pair of bare Ru(0001) and, as its reference, amorphous Al2O3 with 7.2 OH/nm², initial uptake of (1-ethyl-1,4-cyclohexadiene)(ethylbenzene)ruthenium with no inhibitor, p_precursor = 10 Pa / transition-state theory on r2SCAN+rVV10 (no better than guessing on published processes) (remark: this method missed its lab check on sticking probabilities; first steps on ideal surfaces, not a film's selectivity; one patch of a glass that a learned potential made; the limits are for a further step that takes 1 s or no time; the slab has a lower form; this approach missed its lab check on selectivity; uptake on Al2O3 may be too low; uptake on Ru(0001) may be too high) / lower limit of log10 of the uptake rate on Ru(0001) over that on Al2O3 (150 °C): 11.0 / lower limit of log10 of the uptake rate on Ru(0001) over that on Al2O3 (250 °C): 10.1 / lower limit of log10 of the uptake rate on Ru(0001) over that on Al2O3 (350 °C): 9.5 / upper limit of log10 of the uptake rate on Ru(0001) over that on Al2O3 (150 °C): 17.5 / upper limit of log10 of the uptake rate on Ru(0001) over that on Al2O3 (250 °C): 18.0 / upper limit of log10 of the uptake rate on Ru(0001) over that on Al2O3 (350 °C): 18.0